Computed values

HISS predicts that BaScLiSSe2 in Cmcm has a volume of 23 Å³ per atom.
r2SCAN predicts that CaNiGe in #129 (remark: without LO-TO splitting) has a top optical phonon of 226 cm⁻¹.
r2SCAN gives CoO in #36 (remark: doubtful: it relaxed to a cell whose proportions differ from the given one's by over 8%) a largest spin moment on one atom of 2.398 μB. Experiment gives CoO (rock salt, Fm-3m) an ordered moment of 3.8 μB (for Co).
PBEsol gives rocksaline MgMoN2 (ε_biax = +4.5% in the (10-10) plane) a lowest optical phonon at the zone centre (negative if imaginary) of 94.84 cm⁻¹, a mean electronic relative permittivity of 11.85 and a long-wavelength refractive index (mean over directions) of 3.442.
OFR2 gives KTlSe3 in #36 a volume of 29 Å³ per atom.
AM05 predicts that rocksalt ZnO (-1% strain applied along the [001] axis) has a lowest optical phonon at the zone centre (negative if imaginary) of 191.2 cm⁻¹.
PBEsol+SOC predicts that Zr2VMo in #166 has a density of states within about 0.4 eV of the Fermi level of 1.370 states/eV per atom, a largest spin moment on one atom of 1.823 μB and a largest orbital moment on one atom, in size of 0.045 μB.
PBEsol gives NbWRuC3 in Cm an energy of formation of -0.1 eV per atom.
PBEsol gives Ti5VC6 in #164 a lowest optical phonon at the zone centre (negative if imaginary) of 125.7 cm⁻¹, a resistivity from phonons at 300 K (in the basal plane) of 36.92 μΩ cm, a resistivity from phonons at 300 K (along c) of 34.72 μΩ cm, an electron-phonon coupling constant λ of 0.415 and an electrons' mean free path at 300 K of 6.723 nm.
PBEsol+D3 gives Cd2SeO in #115 a volume of 21 Å³ per atom.
r2SCAN predicts that delafossite PtCoO2 has a density of states within about 0.2 eV of the Fermi level of 0.129 states/eV per atom.
PET-MAD-S 1.6+D3(BJ) (machine-learned potential) gives ZrSSe in #156 (ε_biax = +3% in the (0001) plane) an energy relative to the unstrained cell of 19.74 meV/atom and a mean in-plane stress, positive in tension of 4.205 GPa.
HSE06 predicts that cadmoselite (CdSe) (ε_biax = +1% in the (10-10) plane) has a calculated band gap of 1.5 eV. Experiment gives unstrained CdSe (α, P63mc) a band gap of 1.74 eV (298 K).
HISS gives VCuNi in #187 a volume of 12 Å³ per atom.
r2SCAN predicts that HgZn5Se2Te4 in #156 has a mean electron mass of 0.10 electron masses.
HISS gives CoNiF2Br2 in Pm a calculated band gap of 4.3 eV.